First-principles data

Ca2Rh6B (Fm-3m), (111)-oriented surface, film 9.3 angstroms in thickness by r2SCAN meta-GGA => surface energy per unit area 1.59 J/m²
WCo2Ni (P4/mmm), neutral Co_W, calculated in a cell of 32 atoms by DFT (PBEsol) => DOS within ~0.4 eV of E_F 0.891 states/eV per atom, spin polarisation near the Fermi level -24.65 %, cell spin magnetic moment 6.166 μ_B, max. atomic spin moment m_s 2.011 μ_B
Ge3Si3N8 (P3), Ga_Ge (site 1 of 2), 1-in-6 replacement by r2SCAN meta-GGA => cell spin magnetic moment 1 μ_B, max. atomic spin moment m_s 0.532 μ_B
Cr3GaTiSe8 (R3m), neutral Ti-on-Cr antisite, 26-atom cell, from the pure elements by HSE06 hybrid DFT (remark: doubtful: it includes the strain energy of another functional's geometry) => energy of formation -1.33 eV
CrRu5Al4 (P4/mmm) by PET-OMat-S (machine-learned potential) => volume 13.4 Å3/atom
Ni2Cu3Al3 (P-62m), (10-10)-oriented surface, film 16.8 angstroms in thickness by HSE06 hybrid DFT => DOS within ~0.2 eV of E_F 0.279 states/eV per atom
VRuNiGa (I-4m2), (100) surface, 7.6 Å film by r²SCAN+rVV10 => DOS within ~0.2 eV of E_F 0.724 states/eV per atom
TlInAl2Po4 (I422) by PET-MAD-S 1.6 (machine-learned potential) (remark: doubtful: the cell and its end members may not have kept one structure) => E_mix (ref. TlAlPo2 and InAlPo2, both I4/mcm) 2.608 meV atom⁻¹
Cd2HgZn5S8 (P1), neutral V_Zn (site 4 of 5), 32-atom supercell, referenced to the pure elements by HSE06 hybrid DFT (remark: doubtful: it includes the strain energy of another functional's geometry) => energy of formation 5.31 eV
Hf2Zr2S5Se3 (P3m1) by HISS => calculated largest energy gap near the Fermi level 1.599 eV, calculated HOMO-LUMO energy gap ΔE_HL 1.599 eV
In2BPAs2 (Imm2), (010)-oriented surface, film 7.8 angstroms in thickness by DFT (PBEsol) => workfunction 4.57 eV
Zr2RuZn3 (R-3m), neutral Zr-on-Zn antisite, 24-atom cell, from the pure elements by r²SCAN+SOC => energy of formation 0.70 eV
K2MgGeS4 (C2), (100)-oriented surface, film 7.1 angstroms in thickness by r2SCAN meta-GGA => ionisation energy 4.87 eV
Ca2Au2PSb (P3m1), (11-20)-oriented surface, film 8.9 angstroms in thickness by HSE06 hybrid DFT => calculated electronic band gap 1.21 eV
SnGe5 (P3m1), neutral Ge_Sn (site 1 of 2), 48-atom simulation cell, Sn-rich chemical potentials by DFT (PBEsol) => energy of formation -0.22 eV
V2AuS4 (Imm2) by HSE06 hybrid DFT (remark: doubtful: it includes the strain energy of another functional's geometry) => ΔE_f -0.85 eV atom⁻¹
Au5AgZn4 (P4/mmm), Sn_Zn (8-fold site), 1-in-16 replacement by r²SCAN+rVV10 => DOS within ~0.4 eV of E_F 0.246 states/eV per atom
Ti2Pt3Cu3 (R32), (10-10)-oriented surface, film 4.0 angstroms in thickness by r²SCAN+rVV10 => DOS within ~0.2 eV of E_F 0.669 states/eV per atom
Ca2Pd6As3 (P31m), Sc_Ca, 1-in-6 replacement by BEEF-vdW => DOS within ~0.4 eV of E_F 0.384 states/eV per atom
Sc3Sn2Si3 (P-62m) by OFR2 (remark: doubtful: it includes the strain energy of another functional's geometry) => E_mix (ref. Sc3Si5 and Sc3Sn5, both P-62m) 95.77 meV atom⁻¹
Ca2HgI4 (R-3m), sheet, 2 layers by HISS+SOC => average electron effective mass 0.52 m_0
CsKS (P4/nmm), neutral V_Cs, 24-atom supercell, referenced to the pure elements by DFT (PBEsol) => energy of formation 2.80 eV
HfWSi (Pnma), Co_Si, 1-in-8 replacement by DFT (PBEsol) => substitutional energy 1.81 eV
Zr5TaRu8Ga2 (P2/m) by r2SCAN meta-GGA => ΔE_f -0.69 eV atom⁻¹